Calculated properties

DFT-r2SCAN run on rutile-phase GeO2 (space group P42/mnm) with 6.25% of the Ge atoms replaced by W (2.2×10²¹ cm⁻³), neutral dopant array, unrelaxed cell (undoped r2SCAN lattice), site symmetry mmm, SOC off (remark: not checked against measurements; another form is close in energy, and other methods may prefer it; dopant states pin the Fermi level, so the carrier count is an estimate) finished: centroid of the lowest minority-spin W d-derived conduction-band level above the VBM = 3.99 eV, E_min(W d, minority spin, CB) − E_VBM = 3.82 eV, top of the lowest W d level for minority spin inside the conduction band, VBM-referenced = 4.08 eV, occupation of the lowest W d level in the conduction band in the minority-spin channel = 0.0 %, W weight of the lowest minority-spin W d level in the conduction band = 67 %
DFT-HSE06 run on α-alumina in R-3c, #167, Os on the Al site, charge +2, spin 3/2, about C3 symmetry, nucleus: O with 4 Al at 1.79 to 1.98 Å, 3.81 Å from the atom with the most spin, mean of 3 alike finished: ¹⁷O principal hyperfine coupling constant (smallest in magnitude) = -0.65 MHz, intermediate-magnitude principal value of the ¹⁷O hyperfine tensor = -0.70 MHz, oxygen-17 hyperfine interaction tensor eigenvalue farthest from zero = -2.03 MHz, core spin-polarisation contribution to A_iso(¹⁷O) = 0.23 MHz
RPBE run on Ru-site Mo at the commensurate RuAl(110)/3C-SiC(111) heterointerface, Si-terminated on the SiC side, A = 1.64 nm² per solute, coincidence lattice of 13:20 surface meshes, azimuthal rotation 16.1°, SiC strained by 0.8% and -1.3% (remark: the same calculation in r2SCAN missed its lab check; an idealized interface, with no sites tried inside the SiC) finished: Rice-Wang strengthening energy per solute atom (positive = strengthening, negative = embrittling), solute remaining on the RuAl surface = -0.32 eV
rev-vdW-DF2 run on gaseous Cr(C2HF2N)(CO)5 (C2HF2N has SMILES [C-]#[N+]C(F)F), from the crystal with space group P-1, Z = 2 per primitive cell finished: dipole moment μ = 2.01 D, average Cr–C bond length = 1.897 angstrom
DFT-r2SCAN run on amorphous In-Zn-O with In:Zn = 5:1, O atom (bonded to 3 In and 1 Zn; 3.34 Å from the defect) at interstitial H (charge -1; as a hydroxyl; nearest metals Zn at 2.5 Å, In at 2.6 Å, In at 2.6 Å, In at 2.7 Å and In at 3.1 Å) (remark: such values missed their lab check; a learned potential made the glass; it may ionize in a larger cell; metals trap two of the electrons, and in HSE06 such forms are almost never as stable as charge +1; includes a lasting rearrangement of the glass) finished: oxygen-17 quadrupolar coupling C_Q = -2.14 MHz, η (EFG) = 0.62
B2GP-PLYP-D3(BJ)//ωB97X-D3(BJ) run on gas-phase dissociative ionization e⁻ + TiCl3(SMe) → TiCl3 + SMe⁺ (rearranged) + 2 e⁻ (remark: not checked against measurements) finished: minimum energy thermochemically required for the reaction at 0 K = 10.85 eV
PBEsol ΔSCF on r2SCAN+rVV10 geometries run on pristine Co(0001), Si atom (bonded to H and 3 N) of intact adsorbed SiH(NMe2)3, coverage = 1.19/nm2 (remark: not checked against measurements; at best metastable, as a reacted form is lower) finished: core-level Si 2p3/2 binding-energy shift (relative to Si bonded to H and 3 N in gaseous SiH(NMe2)3, after adding the adsorbate-free surface's work function) = 0.09 eV
r2SCAN+rVV10 run on amorphous HfSiO4, reaction Si-O + HCl → Si-Cl + H-O of one molecule with one Si-O bond, at one 1.57 Å bond picked for a low transition state, with the attacked Si bonded to 4 O, and the leaving O to 1 Si and 1 Hf at an angle of 163° to the bond, before the molecule comes (remark: a learned potential made the glass) finished: partial charge of the attacked silicon from Bader analysis = 3.24 e, partial charge (Bader) on the leaving O = -1.49 e
PBEsol ΔSCF on r2SCAN+rVV10 geometries run on bare Cu(111), N atom (bonded to O and Co, and to 2 Cu of the surface) of intact adsorbed Co(CO)3(NO), coverage 1.14 per nm² (remark: not checked against measurements) finished: N 1s BE shift (adsorbate-free surface WF added, ref. N bound to O and Co in Co(CO)3(NO) gas) = -4.91 eV
r2SCAN+rVV10 run on bare Ru(0001), band of the C-H stretch of CH3 bonded to N (the lower in wavenumber of 2 such; 2 modes per cell) at the reacting site before the step NMe2* → MeN=CH2* + H* (earlier: NMe2 is adsorbed alone), 1.0 nm² cell (remark: not checked against measurements) finished: integrated IR absorption intensity per cell, polarised along the surface normal = 18 km/mol
r2SCAN on r2SCAN+rVV10 geometries run on rutile SnO2(110) hydroxylated to 4.7 terminal OH and 4.7 bridging OH per nm², adsorbed product of the step OH* + MeSO3H → O3SMe* + H2O, coverage = 0.78/nm2 (remark: the product may have lower forms) finished: change in the vacuum energy level from the adsorbate-free to the adsorbate-covered surface = 0.02 eV
DFT-r2SCAN run on amorphous In-Ga-O with In:Ga = 2:1, In atom (bonded to 5 O and 1 H; to 6 O without the defect; 1.90 Å from the defect) at interstitial H (charge -1; as H on metal; nearest metals Ga at 1.7 Å, In at 1.9 Å, Ga at 3.0 Å, In at 3.2 Å and In at 3.4 Å) (remark: such values missed their lab check, which had only other elements; a learned potential made the glass; the structure isn't a minimum in HSE06; usually not the lowest form at this charge) finished: ¹¹⁵In NQCC (C_Q) = -171 MHz, η (EFG) = 0.52
DFT-r2SCAN run on boron nitride in F-43m, #216, Mg on the B site, total magnetization (μB): 2 for q = +1, 1 for q = 0 (remark: one charge would lose its carrier to a band; depends on the cell's size; such values missed their lab check) finished: lattice relaxation energy in charge state +1, starting from the relaxed structure of charge state 0 = 0.21 eV, S (q = +1, from the q = 0 geometry) = 1.6, ħω_eff, charge state q = +1, along the +1/0 configuration coordinate = 96 meV, lattice relaxation energy in charge state 0, starting from the relaxed structure of charge state +1 = 0.20 eV, S (q = 0, from the q = +1 geometry) = 1.4, ħω_eff, charge state q = 0, along the +1/0 configuration coordinate = 97 meV
r2SCAN with a full core hole run on amorphous In-Ga-Zn oxide (In:Ga:Zn = 5:1:6), O atom (neighbours Ga at 1.85 Å (which has 4 O), Zn at 1.94 Å (4 O), In at 2.14 Å (6 O)), defect-free, quenched sample 7, 1 eV broadening, energy scale calibrated to ZnO's measured peak (remark: such values missed their lab check; a learned potential made the glass) finished: oxygen K-edge photoabsorption onset (defined by σ reaching 0.25 Mb) = 532.16 eV, center of mass of the O K-edge XAS spectrum between 528 and 548 eV = 538.51 eV, O K-edge NEXAFS peak position (1st of 2) = 534.1 eV, O K-edge NEXAFS peak energy (2nd peak out of 2) = 537.5 eV
PBEsol on HSE06 geometries run on c-indium oxide, Ga on the In site neighboring C on the O site, charge +3, spin 1/2, on the In site with 6 O at a mean 2.19 Å, about C1 symmetry, nucleus: In with 5 O at 2.06 to 2.17 Å, 3.53 Å from the atom with the most spin (remark: probably depends on the cell's size; the isotropic part lacks core polarization) finished: ¹¹⁵In isotropic hyperfine constant = 421 MHz, b(¹¹⁵In) (A∥ = a + 2b) = 3.29 MHz
r2SCAN+rVV10//rev-vdW-DF2 run on CH2CH2OH adsorbed on Ir(111) precovered with 1.9 (MeCp) per nm², 1.61 nm² cell (remark: the same calculation in rev-vdW-DF2 missed its lab check on clean surfaces; the clean surface's cell may differ in width) finished: ΔΔE_ads vs. clean surface (positive = weaker binding) = 0.25 eV